Calculated properties

When NaMnF4 (P21/c) is calculated with r²SCAN+U, the average atomic basin volume of sodium from Bader analysis is 8.3 Å3, the average atomic basin volume of manganese from Bader analysis is 7.8 Å3 and the average atomic basin volume of fluorine from Bader analysis is 15.3 Å3.
When GdScS3 (Pnma) is calculated with r2SCAN, the average atomic basin volume of gadolinium from Bader analysis is 16.8 Å3, the average atomic basin volume of scandium from Bader analysis is 9.8 Å3 and the average atomic basin volume of sulfur from Bader analysis is 27.1 Å3.
We ran r2SCAN on PdAg2Au3 (Fddd) and found that its average atomic basin volume of palladium from Bader analysis is 16.4 Å3, its average atomic basin volume of silver from Bader analysis is 15.4 Å3 and its average atomic basin volume of gold from Bader analysis is 18.1 Å3.
We ran r²SCAN+U+rVV10 on Fe2(C2O4)(HPO4)2·2H2O (P-1) and found that its average atomic basin volume of iron from Bader analysis is 7.6 Å3, its average atomic basin volume of hydrogen from Bader analysis is 1.6 Å3, its average atomic basin volume of carbon from Bader analysis is 4.5 Å3, its average atomic basin volume of phosphorus from Bader analysis is 2.8 Å3 and its average atomic basin volume of oxygen from Bader analysis is 15.8 Å3.